[HSE] TlAgI2(101) (space group I4/mcm, No. 140), 11.1 Å film: computed smallest direct gap = 2.965 eV